DFT results

HgInPSe (R3m); r²SCAN+rVV10; calculated least direct gap with spin-orbit coupling: 0.15 eV
YTeF (P4/nmm); r²SCAN+rVV10; calculated least direct gap with spin-orbit coupling: 0.69 eV
KLi₆TaO₆ (R3̄m, No. 166); r²SCAN; calculated least direct gap with spin-orbit coupling: 5.12 eV
BiRhS (P2₁3, No. 198); r²SCAN; calculated least direct gap with spin-orbit coupling: 0.79 eV
Ag₂Zn₂TeO₆ (C2/m, No. 12); r²SCAN; calculated least direct gap with spin-orbit coupling: 1.22 eV
marcasite-type RuTe₂ (Pnnm, No. 58); r²SCAN; calculated least direct gap with spin-orbit coupling: 1.26 eV
KNaLaTaO₅ (P4/nmm, No. 129); r²SCAN; calculated least direct gap with spin-orbit coupling: 4.20 eV
CaTaSbO₆ (P3̄1c, No. 163); r²SCAN; calculated least direct gap with spin-orbit coupling: 3.83 eV
In₂Te₅ (I4/m, No. 87); r²SCAN+rVV10; calculated least direct gap with spin-orbit coupling: 1.22 eV
WOCl4 (I4); r²SCAN+rVV10; calculated least direct gap with spin-orbit coupling: 2.17 eV
Cs₄Sb₂O₅ (Cm, No. 8); r²SCAN+rVV10; calculated least direct gap with spin-orbit coupling: 3.07 eV
Rb₃SnF₇ (Cm, No. 8); r²SCAN; calculated least direct gap with spin-orbit coupling: 5.22 eV